Computed values

Task: estimate the r2SCAN result for a (017)-oriented TaW2B4 surface (space group Immm).
Answer: surface energy 2.64 J/m²